crystal & space group & functional & enthalpy of formation [eV atom⁻¹] \\
\hline
Rb2ZrSnS4 & #15 & r2SCAN+rVV10 & -1.43 \\
La2LuMnO6 & #14 & DFT-PBE & -2.98 \\